DFT results

## ScIn2GaN4 (Cm), at 7.5 GPa
revTPSS results
volume per atom: 14 Å³ per atom